r²SCAN molecular dynamics run on a-SiO2 surface at a free OH coverage of 1.4 per nm², one impact of a neutral 5 eV F atom, incident along the normal, aimed at a point 0.1 Å from the highest Si atom, on a line that passes 1.28 Å from O at the top and 1.96 Å from H 0.1 Å above the top, slab at 0 K (remark: one trajectory, not a mean; a learned potential made the glass) finished: largest depth attained by F along the inward normal from the uppermost host atom (negative above it) = 0.84 angstrom, projectile–H distance of closest approach = 1.89 angstrom, projectile–O distance of closest approach = 1.65 angstrom, projectile–Si distance of closest approach = 1.43 angstrom